bare Ru(0001) surface, reaction Al(iBu)3 → Al(iBu)2* + iBu* (Al(iBu)3 = triisobutylaluminium) at a full inhibitor layer of aniline (bound by aniline → C6H6N* + ½ H2; 1.9 per nm²), surface cell area 1.57 nm², p = 10 Pa by transition-state theory on optB88-vdW//r2SCAN+rVV10 (remark: not checked against measurements; an unconfirmed saddle; with estimated vibrations) -> common logarithm of the forward reaction rate coefficient (per second, from the adsorbed state) at 250 °C -2.1
amorphous SiO2 with 4.1 OH per nm², reaction O-H* + MoCl5 → O-MoCl4* + HCl at a full inhibitor layer of benzoic acid (bound by PhCOOH + OH* → C7H5O2* + H2O; 3.4 per nm²), 1.45 nm² cell, gas at 10 Pa by transition-state theory on optB88-vdW//r2SCAN+rVV10 (remark: not checked against measurements; a higher saddle may lie on the way; one patch of a glass that a learned potential made; the slab has a lower form; with estimated vibrations) -> common logarithm of the forward reaction rate coefficient (per second, from the adsorbed state) at 400 °C -9.4
bare TaN(100), cubic phase, distorted, reaction Hf(OiPr)4 → Hf(OiPr)3* + OiPr* (Hf(OiPr)4 = tetraisopropoxohafnium), surface cell area 1.54 nm², p = 10 Pa by transition-state theory on rev-vdW-DF2//r2SCAN+rVV10 (remark: this method missed its lab check on sticking probabilities; a structure isn't fully relaxed; its electronic state is in doubt; the ideal slab's distortion is peculiar to this cell; with estimated vibrations) -> common logarithm of the forward reaction rate coefficient (per second, from the adsorbed state) at 250 °C -4.2
bare Cu(100), reaction [C6H5N]H* + Hf(NMe2)4 → [C6H5N]Hf(NMe2)3* + HNMe2 (Hf(NMe2)4 = tetrakis(dimethylamido)hafnium) at a full inhibitor layer of aniline (bound by aniline → C6H6N* + ½ H2; 3.9 per nm²), less one molecule per cell,, 1.01 nm² cell, gas at 10 Pa by transition-state theory on rev-vdW-DF2//r2SCAN+rVV10 (remark: not checked against measurements; with estimated vibrations) -> common logarithm of the forward reaction rate coefficient (per second, from the adsorbed state) at 250 °C -2.7
Si0.5Ge0.5(100) carrying OH on the Si and H on the Ge of each dimer, alternately on either side of the row, reaction Ge-H* + MoOCl4 → Ge-Cl* + MoHOCl3, surface cell area 1.22 nm², p = 10 Pa by transition-state theory on optB88-vdW//r2SCAN+rVV10 (remark: r2SCAN+rVV10 missed its lab check on sticking probabilities; an electron probably moves on adsorption; one random arrangement of the alloy; with estimated vibrations) -> common logarithm of the forward reaction rate coefficient (per second, from the adsorbed state) at 250 °C 2.6
TiN(100) (clean surface), reaction [C2H5O]* + Mo(CO)6 → [C2H5O]Mo(CO)5* + CO at a full inhibitor layer of ethanol (bound by EtOH → C2H5O* + ½ H2; 6.7 per nm²), surface cell area 1.78 nm², p = 10 Pa by transition-state theory on optB88-vdW//r2SCAN+rVV10 (remark: not checked against measurements; from a constrained structure, not a true saddle; its electronic state is in doubt; with estimated vibrations) -> common logarithm of the forward reaction rate coefficient (per second, from the adsorbed state) at 250 °C -31.2
β-Si3N4(0001) with 6.0 OH and 6.0 NH per nm², carrying the product of O-H* + Ru(EtCp)(NC4H4) → O-Ru(EtCp)* + pyrrole, reaction Ru(EtCp)* + H2 → RuH* + EtCpH, surface cell area 1.50 nm², p = 10 Pa by transition-state theory on rev-vdW-DF2//r2SCAN+rVV10 (remark: not checked against measurements; a spin crossing wasn't calculated; the saddle may be that of another motion; the slab has a lower form; with estimated vibrations) -> common logarithm of the forward reaction rate coefficient (per second, from the adsorbed state) at 250 °C -25.6
amorphous Ta2O5 with 4.7×10¹⁴ OH/cm², reaction O-H* + MoCl5 → O-MoCl4* + HCl at a full inhibitor layer of butanethiol (bound by BuSH + OH* → C4H9S* + H2O; 3.1 per nm²), less one molecule per cell,, surface cell area 1.27 nm², p = 10 Pa by transition-state theory on HSE06-D3(BJ)//r2SCAN+rVV10 (remark: not checked against measurements; from a constrained structure, not a true saddle; one patch of a glass that a learned potential made; the products lie above the transition state; the slab has a lower form; with estimated vibrations) -> common logarithm of the forward reaction rate coefficient (per second, from the adsorbed state) at 400 °C 12.8
Si(100)-(2×1), with one NH2 and one H on each dimer, and every NH2 on the same side of the row, reaction Si-H* + RuCp2 → Si-Ru(C5H5)* + CpH (RuCp2 = bis(cyclopentadienyl)ruthenium), 1.18 nm² cell, gas at 10 Pa by transition-state theory on HSE06-D3(BJ)//r2SCAN+rVV10 (remark: r2SCAN+rVV10 missed its lab check on sticking probabilities) -> common logarithm of the forward reaction rate coefficient (per second, from the adsorbed state) at 250 °C -8.9
amorphous MoO3 with 4.1 OH per nm² (a model of molybdenum's native oxide), carrying the product of Ru(dmbd)(CO)3 → Ru(dmbd)(CO)2* + CO, reaction Ru(dmbd)(CO)2* + H2 → RuH(CO)2(dmbd·H)*, surface cell area 1.46 nm², p = 10 Pa by transition-state theory on HSE06-D3(BJ)//r2SCAN+rVV10 (remark: not checked against measurements; from a constrained structure, not a true saddle; its electronic state is in doubt; one patch of a glass that a learned potential made; the precursor's own reaction is doubtful; with estimated vibrations) -> common logarithm of the forward reaction rate coefficient (per second, from the adsorbed state) at 250 °C 6.3
amorphous Al2O3 with 7.2×10¹⁴ OH/cm², reaction O-[C3H9Si]* + InCp → O-In* + [C3H9Si]C5H5 (InCp = (cyclopentadienyl)indium) at a full inhibitor layer of (dimethylamino)trimethylsilane (bound by SiMe3(NMe2) + H* → SiC3H9* + C2H7N; 2.7 per nm²), surface cell area 1.11 nm², p = 10 Pa by transition-state theory on ωB97M-V//r2SCAN+rVV10 (remark: not checked against measurements; an unconfirmed saddle; one patch of a glass that a learned potential made; the slab has a lower form; with estimated vibrations) -> common logarithm of the forward reaction rate coefficient (per second, from the adsorbed state) at 250 °C -11.3
hydroxylated m-HfO2(-111) (2.3 terminal OH/nm², 2.3 bridging OH/nm²), reaction O-H* + MoO2Cl2 → O-MoO2Cl* + HCl at a full inhibitor layer of butanethiol (bound by BuSH + OH* → C4H9S* + H2O; 3.8 per nm²), surface cell area 1.31 nm², p = 10 Pa by transition-state theory on HSE06-D3(BJ)//r2SCAN+rVV10 (remark: not checked against measurements; from a constrained structure, not a true saddle; the inhibitors move aside, over an unknown barrier; the products lie above the transition state; with estimated vibrations) -> common logarithm of the forward reaction rate coefficient (per second, from the adsorbed state) at 400 °C 2.2
bare Mo(110), reaction [C4H9S]* + MoO2Br2 → Br* + [C4H9S]MoO2Br* at a full inhibitor layer of butanethiol (bound by BuSH → C4H9S* + ½ H2; 5.9 per nm²), 1.54 nm² cell, gas at 10 Pa by transition-state theory on rev-vdW-DF2//r2SCAN+rVV10 (remark: not checked against measurements; from a constrained structure, not a true saddle; the adsorbed precursor is ionized, so this holds only at about one per cell; the top may be a constrained point on the way into the layer; with estimated vibrations) -> common logarithm of the forward reaction rate coefficient (per second, from the adsorbed state) at 400 °C -4.0
amorphous WO3 with 4.1 OH per nm² (a model of tungsten's native oxide), carrying the product of O-H* + Ru(cymene)(chd) → O-Ru(chd)(cymene·H)*, reaction Ru(chd)(cymene·H)* + H2 → Ru(cymene·H)(H2)* + chd, surface cell area 1.46 nm², p = 10 Pa by transition-state theory on HSE06-D3(BJ)//r2SCAN+rVV10 (remark: not checked against measurements; a higher saddle may lie on the way; a lower path may exist; an unconfirmed saddle; from a constrained structure, not a true saddle; one patch of a glass that a learned potential made; with estimated vibrations) -> common logarithm of the forward reaction rate coefficient (per second, from the adsorbed state) at 250 °C 1.1
bare W(110) surface, reaction Hf(NMe2)4 → C8H23HfN4* + H* (by C-H scission; Hf(NMe2)4 = tetrakis(dimethylamido)hafnium) at a full inhibitor layer of aniline (bound by aniline → C6H6N* + ½ H2; 2.7 per nm²), surface cell area 1.48 nm², p = 10 Pa by transition-state theory on optB88-vdW//r2SCAN+rVV10 (remark: not checked against measurements; an unconfirmed saddle; the inhibitors move aside, over an unknown barrier; with estimated vibrations) -> common logarithm of the forward reaction rate coefficient (per second, from the adsorbed state) at 250 °C -1.6
wurtzite CoO(0001) with 5.7 bridging OH per nm² (a model of cobalt's native oxide), carrying the product of MoO2Cl2 → MoO2Cl* + Cl*, reaction MoO2Cl* + H2 → MoHOCl(OH)*, 1.40 nm² cell, gas at 10 Pa by transition-state theory on rev-vdW-DF2//r2SCAN+rVV10 (remark: not checked against measurements; other bonds change too; this method nearly closes the oxide's gap; with estimated vibrations) -> common logarithm of the forward reaction rate coefficient (per second, from the adsorbed state) at 250 °C -3.2
disordered RuO2 layer on Ru(0001), with 3.8 OH per nm² (a model of ruthenium's native oxide), reaction O-H* + Ru(tmm)(CO)3 → O-Ru(CO)3(tmm·H)* (Ru(tmm)(CO)3 = tricarbonyl(trimethylenemethane)ruthenium) at a full inhibitor layer of butylphosphonic acid (bound by BuPO3H2 + OH* → PC4H10O3* + H2O; 3.8 per nm²), less one molecule per cell,, 1.57 nm² cell, gas at 10 Pa by transition-state theory on optB88-vdW//r2SCAN+rVV10 (remark: not checked against measurements; a surface atom is drawn up, over an unknown barrier; from a constrained structure, not a true saddle; its electronic state is in doubt; one patch of a glass that a learned potential made; the reference layer relaxed to a lower form; with estimated vibrations) -> common logarithm of the forward reaction rate coefficient (per second, from the adsorbed state) at 250 °C -19.8
bare Co(0001) surface, reaction CoCp2 → C10H9Co* + H* (by C-H scission; CoCp2 = bis(cyclopentadienyl)cobalt) at a full inhibitor layer of butanethiol (bound by BuSH → C4H9S* + ½ H2; 6.1 per nm²), surface cell area 1.47 nm², p = 10 Pa by transition-state theory on optB88-vdW//r2SCAN+rVV10 (remark: not checked against measurements; a surface atom is drawn up, over an unknown barrier; from a constrained structure, not a true saddle; its electronic state is in doubt; with estimated vibrations) -> common logarithm of the forward reaction rate coefficient (per second, from the adsorbed state) at 250 °C -40.6
hydroxylated m-ZrO2(-111), bridging OH coverage 4.5 nm⁻², reaction [C6H5N]H* + Zr(NMe2)4 → [C6H5N]Zr(NMe2)3* + HNMe2 (Zr(NMe2)4 = tetrakis(dimethylamido)zirconium) at a full inhibitor layer of aniline (bound by aniline + OH* → C6H6N* + H2O; 2.3 per nm²), less one molecule per cell,, surface cell area 1.33 nm², p = 10 Pa by transition-state theory on rev-vdW-DF2//r2SCAN+rVV10 (remark: not checked against measurements; with estimated vibrations) -> common logarithm of the forward reaction rate coefficient (per second, from the adsorbed state) at 250 °C 1.8
bare C54-TiSi2(001), reaction Hf(NMe2)4 → Hf(NMe2)3* + NMe2* (Hf(NMe2)4 = tetrakis(dimethylamido)hafnium) at a full inhibitor layer of ethanol (bound by EtOH → C2H5O* + H*; 5.1 per nm²), 1.57 nm² cell, gas at 10 Pa by transition-state theory on optB88-vdW//r2SCAN+rVV10 (remark: not checked against measurements; from a constrained structure, not a true saddle; the inhibitors move aside, over an unknown barrier; the slab has a lower form; with estimated vibrations) -> common logarithm of the forward reaction rate coefficient (per second, from the adsorbed state) at 250 °C -18.1
a-Si2N2O with mixed termination (1.7 NH2 + 3.4 OH + 3.4 NH per nm²), reaction O-H* + MoOCl4 → O-MoCl4(OH)*, surface cell area 1.18 nm², p = 10 Pa by transition-state theory on optB88-vdW//r2SCAN+rVV10 (remark: r2SCAN+rVV10 missed its lab check on sticking probabilities; a lower path may exist; its edge-sharing tetrahedra may be unusually reactive; one patch of a glass that a learned potential made; the slab has a lower form; with estimated vibrations) -> common logarithm of the forward reaction rate coefficient (per second, from the adsorbed state) at 250 °C 2.1
Cu2O(100) with 5.6×10¹⁴ cm⁻² bridging OH (copper native oxide model), reaction O-H* + MoO2(acac)2 → O-MoO(OH)(acac)2* (MoO2(acac)2 = bis(acetylacetonato)dioxomolybdenum), surface cell area 1.43 nm², p = 10 Pa by transition-state theory on HSE06-D3(BJ)//r2SCAN+rVV10 (remark: r2SCAN+rVV10 missed its lab check on sticking probabilities; a higher saddle may lie on the way; an unconfirmed saddle; crowded by its periodic images; from a constrained structure, not a true saddle; its electronic state is in doubt; with estimated vibrations) -> common logarithm of the forward reaction rate coefficient (per second, from the adsorbed state) at 250 °C 1.8